{"compound": "baddeleyite-type HfO₂", "system": "substitutional W impurity at the Hf site, charge -1, spin 3/2, about C1 symmetry, nucleus: Hf with 7 O at 2.04 to 2.24 Å, 3.41 Å from the atom with the most spin", "method": "DD-PBE0 on HSE06 geometries", "integrated spin magnetization in the atom's Voronoi volume [electrons]": 0.006}
{"compound": "Si", "system": "interstitial Ge, charge +1, spin 1/2, about C3v symmetry, nucleus: Si with 4 Si at 2.36 Å, 6.75 Å from the atom with the most spin", "method": "r2SCAN on HSE06 geometries", "remark": "this charge is never the stable one; probably depends on the cell's size", "integrated spin magnetization in the atom's Voronoi volume [electrons]": 0.005}
{"compound": "beta-Si₃N₄", "space_group": "P6₃/m", "system": "complex of a substitutional P impurity at the Si site and a N-site vacancy, charge +1, spin 1/2, on the N site with 3 Si at a mean 1.74 Å, about C1 symmetry, nucleus: Si with 3 N at 1.72 to 1.75 Å, 3.1 Å from the atom with the most spin", "method": "r2SCAN on HSE06 geometries", "remark": "this charge is never the stable one", "integrated spin magnetization in the atom's Voronoi volume [electrons]": 0.137}
{"compound": "4H-SiC", "system": "complex of a substitutional B impurity at the C site and a C-site vacancy, 4H polytype, charge 0, spin 1/2, on the quasi-cubic site of C and the quasi-cubic site of C, about C1 symmetry, nucleus: Si with 3 C at 1.87 to 1.92 Å, 3.21 Å from the atom with the most spin", "method": "r2SCAN on HSE06 geometries", "integrated spin magnetization in the atom's Voronoi volume [electrons]": 0.175}
{"compound": "α-quartz SiO₂", "space_group": "P3₂21", "system": "complex of a substitutional Mg impurity at the Si site and an O-site vacancy, charge +1, spin 1/2, about C1 symmetry, nucleus: Si with 4 O at 1.58 to 1.81 Å, part of the defect, 5.81 Å from the atom with the most spin", "method": "r2SCAN on HSE06 geometries", "remark": "HSE06, which gave the structure, may spread the hole too far", "integrated spin magnetization in the atom's Voronoi volume [electrons]": 0.000}
{"compound": "InGaZnO₄", "space_group": "P2/m", "system": "complex of a substitutional W impurity at the In site and an In-site vacancy, Ga and Zn ordered in rows, charge +2, spin 1, on the In site with 6 O at a mean 2.19 Å and the In site with 6 O at a mean 2.19 Å, about C2 symmetry, nucleus: W with 6 O at 1.80 to 2.07 Å, part of the defect, 5.2 Å from the atom with the most spin", "method": "r2SCAN on HSE06 geometries", "integrated spin magnetization in the atom's Voronoi volume [electrons]": -0.001}
{"compound": "Si2N2O", "space_group": "Cmc21", "system": "vacancy of Si, charge -1, spin 1/2, about C1 symmetry, nucleus: Si with 2 O at 1.66 to 1.81 Å and 3 N at 1.81 to 2.01 Å, part of the defect, 3.55 Å from the atom with the most spin", "method": "HSE06 hybrid DFT", "remark": "this charge is never the stable one", "integrated spin magnetization in the atom's Voronoi volume [electrons]": 0.000}
{"compound": "ordered Hf₀.₅Zr₀.₅O₂", "space_group": "Pc", "system": "complex of an O interstitial and an O interstitial, polar orthorhombic phase, Hf and Zr in alternate (001) planes, charge +1, spin 1/2, about C1 symmetry, nucleus: Hf with 8 O at 2.05 to 2.36 Å, 2.19 Å from the atom with the most spin", "method": "HSE06 hybrid DFT", "remark": "this charge is never the stable one", "integrated spin magnetization in the atom's Voronoi volume [electrons]": -0.009, "PAW-sphere p spin population of the atom [electrons]": -0.001, "N_d↑ − N_d↓ in the atom's PAW sphere [electrons]": -0.008}